First-principles data

Ge substituting for Cu at the Σ5 (310)[001] symmetric tilt grain boundary in θ-CuAl2, areal solute density 1/0.91 nm⁻²
functional: PBEsol
remark: not checked against measurements
lowest segregation energy, referenced to a substitutional site in bulk CuAl2 (negative values favour segregation): -0.03 eV

substitutional P on a Cu site at the metastable Al-terminated θ-CuAl2(001)/N-terminated WC-type TaN(0001) coincidence interface, solute on the most open Cu site, one per 1.08 nm², 3:15 cell match, 15° rotation, TaN strain 0.1% and -3.7%
functional: r²SCAN
remark: not checked against measurements; an idealized interface, with no sites tried inside the TaN; the clean interface may be only metastable; a lower structure may exist
segregation energy from substitutional solution in the CuAl2 bulk (negative when the solute is bound): -0.72 eV

Co substituting for Cu at the coincidence interface of Al-terminated θ-CuAl2(001) with Ti(0001), one solute per 1.08 nm² of interface, lattice-matched at 3:15 surface cells with a 15° twist, mismatch strain of 0.1% and -3.6% taken up by Ti
functional: PBEsol
remark: not checked against measurements; an idealized interface, with no sites tried inside the Ti; the partner has distorted; the interface was relaxed in a higher electronic state
lowest segregation energy, referenced to a substitutional site in bulk CuAl2 (negative values favour segregation): -0.01 eV